Calculated properties

* Ta2NbN3 (P-62m, no. 189): PBEsol volume 11.2 Å³ per atom